DFT results

- Pt7OsRu8Sc15Si(001) surface (Cm): DFT-PBEsol surface energy 1.91 J/m2
- Ti3TeS4 (R-3m): DFT (r2SCAN) mean atomic volume 20.1 A^3/atom